{"compound": "TiN", "space_group": "Fm-3m", "system": "open ledge along [11-2] on the (111) surface terminated by the Ti layer, unreconstructed, step height one layer, (153) vicinal with 4.5 Å terraces, runner-up edge termination by PBEsol energy (chemical potentials midway between pure-element limits), minimum-coordination atom Ti with 2 neighbours, stoichiometric step", "method": "LDA on rescaled PBEsol geometries", "remark": "the same calculation in r2SCAN+rVV10 missed its lab check; the unreconstructed terrace may be unstable against steps", "E_step per period along the step [meV]": 731, "step line energy [meV/Å]": 142.7}
{"compound": "W", "space_group": "Im-3m", "system": "step along [0-11] (that of faces tilted towards (100)) on the (211) surface, unreconstructed, one layer high, from the vicinal (311) surface with terraces 7.3 Å wide", "method": "r2SCAN+rVV10 on rescaled PBEsol geometries", "remark": "this method missed its lab check; depends on the convention for the terraces' area, here their perpendicular projection", "E_step per period along the step [meV]": 682, "step line energy [meV/Å]": 152.3}
{"compound": "Ni", "space_group": "Fm-3m", "system": "open [11-2] step on the (111) surface, no reconstruction, monolayer-high, from the (354) vicinal surface with 9.8 Å wide terraces", "method": "LDA on rescaled PBEsol geometries", "remark": "the same calculation in r2SCAN+rVV10 missed its lab check", "E_step per period along the step [meV]": 903, "step line energy [meV/Å]": 215.3}
{"compound": "CoSi2", "system": "open [11-2] step on the (111) surface, CaF2 structure, single-trilayer step on unreconstructed (597) vicinal, complete Si/Co/Si terraces of width 13.2 Å, minimum-energy PBEsol edge termination at the center of the chemical potential window, 5-coordinate Si as its least coordinated site, 1 additional Si per edge repeat compared with bulk plus terraces", "method": "r2SCAN+rVV10 on rescaled PBEsol geometries", "remark": "this method missed its lab check", "ledge energy per edge period with μ at the mean of its pure-element bounds [meV]": 1366, "step formation energy β per unit length (chemical potentials halfway between the elemental limits) [meV/Å]": 210.1, "step formation energy per period in the Co-rich limit (μ_Co of pure Co) [meV]": 1690, "step formation energy per period in the Si-rich limit (μ_Si of pure Si) [meV]": 1042}